r2SCAN+rVV10 on rev-vdW-DF2 geometries run on bare rutile SnO2(110), ordered monolayer of the carboxylic acid C13H23F3O2 (R-COOH → RCOO* + H*, R = 12,12,12-trifluorododecyl, H* on a surface anion) (remark: not checked against measurements; sensitive to the slab's thickness; a small difference, which magnifies errors) finished: reaction energy per additional molecule as coverage goes from 2.33 to 3.11 nm⁻² (negative if favourable) = -2.8 eV
rev-vdW-DF2 run on clean iridium (111) surface, ordered monolayer of the carboxylic acid C3H6O2 (R-COOH → RCOO* + ½ H2, R = ethyl) (remark: not checked against measurements; a thicker slab probably binds a little more strongly; a small difference, which magnifies errors) finished: reaction energy per additional molecule as coverage goes from 3.93 to 4.49 nm⁻² (negative if favourable) = -1.6 eV, reaction energy per additional molecule as coverage goes from 4.49 to 5.24 nm⁻² (negative if favourable) = -0.7 eV